DFT results

| formula | symmetry | system | observed | method | result |
|---|---|---|---|---|---|
| AlCo$_{2}$Ge$_{2}$ | P3m1 | - | - | r2SCAN meta-GGA | E$_{form}$ -0.21 eV/atom |
| Ti$_{2}$Sc$_{2}$N$_{3}$ | C2/m | - | - | GGA-PBEsol | calculated band gap 0.00 eV |
| Ag2CdSiTe4 | I-4 | carriers: holes | - | HSE06 with spin-orbit coupling where it matters, at 300 K | HSE06 hole DOS mass 0.68 m_0 |
| HoRh2Ge2 | I4/mmm | - | - | r2SCAN meta-GGA | atomic volume 17.2 Å³ per atom |
| Sc3SeS3 | I4132 | - | - | r2SCAN meta-GGA | net magnetic moment μ 0.00 Bohr magnetons per atom |
| BiLa$_{3}$Se$_{6}$ | Cmc2$_{1}$ | - | - | r²SCAN+rVV10 | mass density 5.98 g/cm³; E$_{hull}$ (compound itself excluded from the hull) 58 meV/atom; cohesive energy (E$_{coh}$) 4.96 eV/atom |
| SnMg$_{5}$Y$_{6}$ | Cmmm | (1 3 2)-oriented surface | - | r2SCAN meta-GGA | work function 3.66 eV |
| ZnSO$_{4}$·H$_{2}$O | C2/c | - | formation enthalpy -1.5022 eV/atom (298 K) | r²SCAN+rVV10 | E$_{form}$ -1.47 eV/atom |